Calculated properties

At the harmonic transition-state theory on r²SCAN+rVV10//rev-vdW-DF2 level, hydrogen loss from adsorbed Ti(CH3)2 (Ti(CH3)2* → Ti(CH2)(CH3)* + H*) on the Si/Ti-terminated C54-TiSi2(131) slab with bulk axes a < b < c (remark: the same calculation in rev-vdW-DF2 missed its lab check on barriers; the barrier may be too low, as DFT didn't follow the whole path) shows a log10 of the forward rate constant in s⁻¹ (200 °C) of 2.8, a log10 of the forward rate constant in s⁻¹ (300 °C) of 4.6, a log10 of the forward rate constant in s⁻¹ (400 °C) of 5.8 and a log10 of the backward rate constant in s⁻¹ (300 °C, per site at unit coverages) of 8.7.

At the harmonic transition-state theory on RPBE//rev-vdW-DF2 level, the reaction AlCpCl2* → AlCpCl* + Cl* on Al/Cu-terminated η2-CuAl(001) (axes b < c < a) shows a log10 of the forward rate constant in s⁻¹ (200 °C) of 12.1, a log10 of the forward rate constant in s⁻¹ (300 °C) of 12.4, a log10 of the forward rate constant in s⁻¹ (400 °C) of 12.5, a log10 of the backward rate constant in s⁻¹ (300 °C, per site at unit coverages) of 11.5 and a log10 of the reaction probability per collision from the gas (300 °C) of 0.0.

According to harmonic transition-state theory on r²SCAN+rVV10//rev-vdW-DF2, the reaction CH3CH2C* → CH3CHC* + H* on Si/Ti-terminated Ti5Si3(0001) (remark: the same calculation in rev-vdW-DF2 missed its lab check on barriers; run without spin, with rev-vdW-DF2's change with spin added; the program warned about an electronic state; the barrier may be too low, as DFT didn't follow the whole path) has a log10 of the forward rate constant in s⁻¹ (200 °C) of 5.4, a log10 of the forward rate constant in s⁻¹ (300 °C) of 6.7, a log10 of the forward rate constant in s⁻¹ (400 °C) of 7.7 and a log10 of the backward rate constant in s⁻¹ (300 °C, per site at unit coverages) of -1.7.

At the harmonic transition-state theory on RPBE//rev-vdW-DF2 level, the transfer of one hydrogen atom from N2H4* to the surface, leaving NH2NH*, on Ru(10-15) initially covered with 1.8 EtCp groups/nm² (A = 1.69 nm²) shows a log10 of the forward rate constant in s⁻¹ (200 °C) of 6.6, a log10 of the forward rate constant in s⁻¹ (300 °C) of 7.8, a log10 of the forward rate constant in s⁻¹ (400 °C) of 8.6 and a log10 of the backward rate constant in s⁻¹ (300 °C, per site at unit coverages) of 1.9.

According to harmonic transition-state theory on rev-vdW-DF2, the reaction cyclo[CH2CH2CH2CH2CH2CH]* → cyclo[CH2CH2CH2CH2CHCH]* + H* on Rh(100) (remark: this method missed its lab check on barriers) has a log10 of the forward rate constant in s⁻¹ (200 °C) of 10.7, a log10 of the forward rate constant in s⁻¹ (300 °C) of 11.0, a log10 of the forward rate constant in s⁻¹ (400 °C) of 11.3 and a log10 of the backward rate constant in s⁻¹ (300 °C, per site at unit coverages) of 6.5.

At the harmonic transition-state theory on RPBE//rev-vdW-DF2 level, Mo(CH2CHCHCH2)3* → Mo(CH2CHCHCH2)2* + CH2CHCHCH2* on Mo(110) precovered with 11.4 H atoms/nm² (A = 1.75 nm²) (remark: the barrier may be far too high, as the path may not begin at the reactant's lowest pose; may be too fast, as any rise to the separated fragments isn't counted; the reactant is unbound in this method, so this means little) shows a log10 of the forward rate constant in s⁻¹ (200 °C) of -1.9, a log10 of the forward rate constant in s⁻¹ (300 °C) of 0.9 and a log10 of the forward rate constant in s⁻¹ (400 °C) of 2.9.

According to harmonic transition-state theory on RPBE//rev-vdW-DF2, the reaction tmm* → CH2CCH2* + CH2* on Hf/N-terminated HfN(100) (tmm: trimethylenemethane) has a log10 of the forward rate constant in s⁻¹ (200 °C) of -8.6, a log10 of the forward rate constant in s⁻¹ (300 °C) of -4.8, a log10 of the forward rate constant in s⁻¹ (400 °C) of -2.1 and a log10 of the backward rate constant in s⁻¹ (300 °C, per site at unit coverages) of 5.7.

At the harmonic transition-state theory on optB88-vdW//rev-vdW-DF2 level, Si2H6* dissociation to SiH3SiH2* + H* on the (110) face of Si-terminated Mo3Si carrying 3.0 CO per nm² (A = 1.35 nm²) (remark: the same calculation in rev-vdW-DF2 missed its lab check on clean surfaces' barriers; an adsorbate has partly split; the saddle has no imaginary mode on a rigid slab) shows a log10 of the forward rate constant in s⁻¹ (200 °C) of 11.1, a log10 of the forward rate constant in s⁻¹ (300 °C) of 11.3, a log10 of the forward rate constant in s⁻¹ (400 °C) of 11.5 and a log10 of the backward rate constant in s⁻¹ (300 °C, per site at unit coverages) of 9.3.

At the harmonic transition-state theory on r²SCAN+rVV10//rev-vdW-DF2 level, acac* + H2O2* → Hacac* + OOH* on Pt(111) (Hacac: acetylacetone (enol), acac: acetylacetonate) (remark: the same calculation in rev-vdW-DF2 missed its lab check on barriers; a lower minimum lies just before the saddle) shows a log10 of the forward rate constant in s⁻¹ (200 °C, per site at unit coverages) of 13.0, a log10 of the forward rate constant in s⁻¹ (300 °C, per site at unit coverages) of 13.1 and a log10 of the forward rate constant in s⁻¹ (400 °C, per site at unit coverages) of 13.0.

According to harmonic transition-state theory on optB88-vdW//rev-vdW-DF2, the reaction Ni(CH2CHCH2)(Cp)* → Ni(CH2CCH2)(Cp)* + H* on Ni-terminated δ-Ni2Si(100) (axes b < a < c) precovered with 7.6 H per nm² (1.05 nm² cell) (remark: the same calculation in rev-vdW-DF2 missed its lab check on clean surfaces' barriers; the layer rearranges into a higher form than its reference, and a lower one may exist; an adsorbate's ring lies on the surface, and has nearly left its metal; the surface itself rearranges; only an estimate, as no saddle converged; may be too fast, as any rise to the separated fragments isn't counted) has a log10 of the forward rate constant in s⁻¹ (200 °C) of 4.3, a log10 of the forward rate constant in s⁻¹ (300 °C) of 5.9 and a log10 of the forward rate constant in s⁻¹ (400 °C) of 7.0.

According to harmonic transition-state theory on rev-vdW-DF2, the reaction Al(N(CH3)2)3* → Al(N(CH3)2)2* + N(CH3)2* on Al-terminated θ-CuAl2(001) precovered with 1.1 iPr-amd per nm² (1.83 nm² cell, iPr-amd: N,N'-diisopropylacetamidinate) (remark: this method missed its lab check on clean surfaces' barriers; the surface itself rearranges; may be too fast, as any rise to the separated fragments isn't counted) has a log10 of the forward rate constant in s⁻¹ (200 °C) of 2.5, a log10 of the forward rate constant in s⁻¹ (300 °C) of 4.5 and a log10 of the forward rate constant in s⁻¹ (400 °C) of 5.9.

According to harmonic transition-state theory on rev-vdW-DF2, the bond scission of adsorbed CCCH2CH2C(O)O that gives CCCH2CHC(O)O* and H* on iridium (100) (remark: this method missed its lab check on barriers) has a log10 of the forward rate constant in s⁻¹ (200 °C) of 4.0, a log10 of the forward rate constant in s⁻¹ (300 °C) of 5.5, a log10 of the forward rate constant in s⁻¹ (400 °C) of 6.6 and a log10 of the backward rate constant in s⁻¹ (300 °C, per site at unit coverages) of 5.1.

According to harmonic transition-state theory on optB88-vdW//rev-vdW-DF2, the reaction Ti(NH3)CpCl* → Ti(NH3)(Cp)* + Cl* on N/Ti-terminated TiN(100) (remark: the same calculation in rev-vdW-DF2 missed its lab check on barriers) has a log10 of the forward rate constant in s⁻¹ (200 °C) of 5.4, a log10 of the forward rate constant in s⁻¹ (300 °C) of 6.7 and a log10 of the forward rate constant in s⁻¹ (400 °C) of 7.7.

At the harmonic transition-state theory on optB88-vdW//rev-vdW-DF2 level, CHCCHCHCHC(ads) → CCHCHCHCC(ads) + H(ads) on RuAl(110) with mixed Al/Ru termination (remark: the same calculation in rev-vdW-DF2 missed its lab check on barriers) shows a log10 of the forward rate constant in s⁻¹ (200 °C) of 4.7, a log10 of the forward rate constant in s⁻¹ (300 °C) of 6.3, a log10 of the forward rate constant in s⁻¹ (400 °C) of 7.4 and a log10 of the backward rate constant in s⁻¹ (300 °C, per site at unit coverages) of 7.0.

According to harmonic transition-state theory on r²SCAN+rVV10//rev-vdW-DF2, the surface step Si3H8(ads) → SiH3SiH2(ads) + SiH3(ads) on Ni/Si-terminated NiSi(111) with a preadsorbed Cp coverage of 1.9 nm⁻² (A = 1.54 nm²) (remark: the same calculation in rev-vdW-DF2 missed its lab check on clean surfaces' barriers) has a log10 of the forward rate constant in s⁻¹ (200 °C) of 4.7, a log10 of the forward rate constant in s⁻¹ (300 °C) of 5.8, a log10 of the forward rate constant in s⁻¹ (400 °C) of 6.6, a log10 of the backward rate constant in s⁻¹ (300 °C, per site at unit coverages) of -8.6 and a log10 of the reaction probability per collision from the gas (300 °C, if the layer doesn't block it) of -6.1.

According to harmonic transition-state theory on r²SCAN+rVV10//rev-vdW-DF2, the reaction Ni(tmeda)Cl2* → Ni(tmeda)Cl* + Cl* on Al-terminated NiAl(100) (tmeda: tetramethylethylenediamine) (remark: the same calculation in rev-vdW-DF2 missed its lab check on barriers; may be bound too weakly, as this method favours another spin; it probably has a faster way to split) has a log10 of the forward rate constant in s⁻¹ (200 °C) of 10.9, a log10 of the forward rate constant in s⁻¹ (300 °C) of 11.2, a log10 of the forward rate constant in s⁻¹ (400 °C) of 11.4, a log10 of the backward rate constant in s⁻¹ (300 °C, per site at unit coverages) of 8.7 and a log10 of the reaction probability per collision from the gas (300 °C) of 0.0.

According to harmonic transition-state theory on r²SCAN+rVV10//rev-vdW-DF2, the reaction Al(N(CH3)2)I2* → AlI2* + N(CH3)2* on Al-terminated D023-ZrAl3(110) (remark: the same calculation in rev-vdW-DF2 missed its lab check on barriers) has a log10 of the forward rate constant in s⁻¹ (200 °C) of 5.9, a log10 of the forward rate constant in s⁻¹ (300 °C) of 7.2, a log10 of the forward rate constant in s⁻¹ (400 °C) of 8.1, a log10 of the backward rate constant in s⁻¹ (300 °C, per site at unit coverages) of 5.5 and a log10 of the reaction probability per collision from the gas (300 °C) of 0.0.

According to harmonic transition-state theory on rev-vdW-DF2, the reaction Al(CH3)2Cl* → Al(CH3)Cl* + CH3* on Al-terminated Al3Ta(110) precovered with 3.6 N(CH3)2 per nm² (A = 1.4 nm²) (remark: this method missed its lab check on clean surfaces' barriers; the layer rearranges into a higher form than its reference, and a lower one may exist; may be too fast, as any rise to the separated fragments isn't counted) has a log10 of the forward rate constant in s⁻¹ (200 °C) of 7.1, a log10 of the forward rate constant in s⁻¹ (300 °C) of 8.2, a log10 of the forward rate constant in s⁻¹ (400 °C) of 9.0 and a log10 of the reaction probability per collision from the gas (300 °C, if the layer doesn't block it) of -5.8.

At the harmonic transition-state theory on optB88-vdW//rev-vdW-DF2 level, SiH3CH3* dissociation to SiH2CH3* + H* on the Ru/Si termination of CsCl-type RuSi(110), O-precovered at 13.4 nm⁻² (A = 0.97 nm²) (remark: the same calculation in rev-vdW-DF2 missed its lab check on clean surfaces' barriers; the surface itself rearranges; the layer rearranges into a lower form than its reference; it may split as it lands; the layer has a lower arrangement that the search missed; counts from the reactant's rearranged layer; the top may be too high, as its layer is in a higher form than the reactant's; may include a further rebuilding of the surface; the barrier may be too low, as DFT didn't follow the whole path) shows a log10 of the forward rate constant in s⁻¹ (200 °C) of -4.1, a log10 of the forward rate constant in s⁻¹ (300 °C) of -1.6 and a log10 of the forward rate constant in s⁻¹ (400 °C) of 0.2.

According to harmonic transition-state theory on rev-vdW-DF2, the reaction TiI4* → TiI3* + I* on Al-terminated γ-TiAl(110) precovered with 17.5 Al per nm² (1.37 nm² cell) (remark: this method missed its lab check on clean surfaces' barriers; an adsorbed state may be short-lived; it may split as it lands; may be too fast, as any rise to the separated fragments isn't counted; DFT didn't follow the whole path) has a log10 of the forward rate constant in s⁻¹ (200 °C) of 11.9, a log10 of the forward rate constant in s⁻¹ (300 °C) of 12.0 and a log10 of the forward rate constant in s⁻¹ (400 °C) of 12.0.

According to harmonic transition-state theory on optB88-vdW//rev-vdW-DF2, the surface reaction CH3NH(a) → CH2NH(a) + H(a) on the Si termination of HfSi(210) (unit cell axes b < c < a) (remark: the same calculation in rev-vdW-DF2 missed its lab check on barriers) has a log10 of the forward rate constant in s⁻¹ (200 °C) of 5.0, a log10 of the forward rate constant in s⁻¹ (300 °C) of 6.4, a log10 of the forward rate constant in s⁻¹ (400 °C) of 7.4 and a log10 of the backward rate constant in s⁻¹ (300 °C, per site at unit coverages) of 7.4.

According to harmonic transition-state theory on optB88-vdW//rev-vdW-DF2, the reaction Co(tmeda)Cl2* → Co(CH3N(CH2)CH2CH2N(CH3)CH3)Cl2* + H* on Co/Si-terminated CoSi(100) precovered with 10.2 H per nm² (1.56 nm² cell, tmeda: tetramethylethylenediamine) (remark: the same calculation in rev-vdW-DF2 missed its lab check on clean surfaces' barriers; may be too fast, as any rise to the separated fragments isn't counted) has a log10 of the forward rate constant in s⁻¹ (200 °C) of -5.1, a log10 of the forward rate constant in s⁻¹ (300 °C) of -1.9, a log10 of the forward rate constant in s⁻¹ (400 °C) of 0.4 and a log10 of the reaction probability per collision from the gas (300 °C, if the layer doesn't block it) of -12.0.

At the harmonic transition-state theory on RPBE//rev-vdW-DF2 level, the NiCl2* + Si* → NiCl* + SiCl* step on Si-terminated NiSi2(111) bearing a Si precoverage of 15.6 atoms per nm² (A = 1.15 nm²) (remark: an adsorbed state may be short-lived; it may split as it lands; the surface itself rearranges; a lower path, on which other bonds change too, may exist; the path may rise further; only an estimate, as no saddle converged) shows a log10 of the forward rate constant in s⁻¹ (200 °C, per site at unit coverages) of 6.9, a log10 of the forward rate constant in s⁻¹ (300 °C, per site at unit coverages) of 7.9 and a log10 of the forward rate constant in s⁻¹ (400 °C, per site at unit coverages) of 8.6.

According to harmonic transition-state theory on optB88-vdW//rev-vdW-DF2, the reaction Ta((CH3)3CN)(N(CH3)2)2(NH2)* → Ta((CH3)3CN)(N(CH3)2)(NH2)* + N(CH3)2* on N-terminated ε-TaN(10-11) (remark: the same calculation in rev-vdW-DF2 missed its lab check on barriers) has a log10 of the forward rate constant in s⁻¹ (200 °C) of 10.0, a log10 of the forward rate constant in s⁻¹ (300 °C) of 10.7, a log10 of the forward rate constant in s⁻¹ (400 °C) of 11.2 and a log10 of the backward rate constant in s⁻¹ (300 °C, per site at unit coverages) of 0.3.